r²SCAN+rVV10 run on amorphous MgO-doped Ga2O3 (9.5 mol% MgO) (remark: a learned potential made the glass) finished: density = 5.14 g/cm³
r²SCAN+rVV10 run on a-SnO2-In2O3-SiO2 (molar ratio 81.8:10.5:7.7) (remark: a learned potential made the glass) finished: density = 6.320 g/cm³, Young's modulus = 117.596 GPa, mean coordination of the cations = 5.678, mean bond length = 2.056 Å, formation energy = -1.827 eV/atom
a learned potential run on a-Se78Sb9Ge8Ga5 finished: density = 4.436 g/cm³, number density = 32.641 atoms/nm³
r²SCAN+rVV10 run on amorphous Nb58La42 oxide (remark: a learned potential made the glass) finished: density = 5.26 g/cm³